Calculated properties

| Crystal | Space group | System | Functional | IP [eV] |
|---|---|---|---|---|
| Zr2CoS4 | Cm, #8 | (100) facet, terminated by Co over Co and 4 S, from the bulk band edges | HSE | 4.39 |
| Pb3(PO4)2 | C2/c | (100) surface, ending in half a plane of Pb over O, from the bulk band edges | r²SCAN | 5.64 |